mBEEF gives CaP2S4 in I4/m (remark: doubtful: so small a gap may close between the k-points) a theoretical E_gap of 0.0 eV.